DFT results

We ran DFT-r2SCAN on NiBe (space group Pm-3m) and found that its formation energy is -0.46 eV/atom. We ran DFT-r2SCAN on ZnF2 (space group I-42d) and found that its formation energy is -2.39 eV/atom. Experimentally, ZnF2 (P42/mnm) has a formation enthalpy of -764.4 kJ/mol (298 K, fluorine bomb calorimetry).